Calculated properties

Task: estimate the SG4 result for KGeAs in R3m.
Answer: ΔHf -0.3 eV/atom

Q: What does PBEsol give for ZrSnO4 in Cmmm (2 GPa)?
A: The V/N is 12 Å3/atom.